Calculated properties

- clean Ru(0001), reaction ethanedithiol → C2H5S2* + H* (by S-H scission; ethanedithiol = 1,2-ethanedithiol), 1.01 nm² periodic slab, gas held at 10 Pa: transition-state theory on r2SCAN+rVV10 (remark: this method missed its lab check on sticking probabilities; an upper limit; no saddle was found) log10 of net reaction events per site per second at 150 °C, disregarding competing reactions 4.4, log10 of net reaction events per site per second at 250 °C, disregarding competing reactions 4.4, log10 of net reaction events per site per second at 350 °C, disregarding competing reactions 4.3, log10 of net reaction events per site per second at 450 °C, disregarding competing reactions 4.3
- H-terminated AlN(0001), reaction H(g) + H* → H2(g) (abstraction by a radical) at a surface Al atom, H coverage of 3/4 monolayer, surface supercell of 1.00 nm²: r2SCAN+rVV10 (remark: this method missed its lab check on barriers; no saddle was found) activation barrier relative to the start of the reaction pathway 0.00 eV, overall activation energy, largest rise from any state to a later one, with desorption included 0.44 eV
- AlN2Ti (space group I4_1/amd), interstitial Mn diffusion, chemically ordered alloy: PBEsol on r2SCAN geometries m_Mn at the TS 0.61 μB
- the gas-phase dissociative ionization e⁻ + OsI3 → OsI2 + I⁺ + 2 e⁻: B2GP-PLYP-D3(BJ)//ωB97X-D3(BJ) (remark: not checked against measurements; includes a large, rough spin-orbit shift) thermochemical onset at 0 K 12.62 eV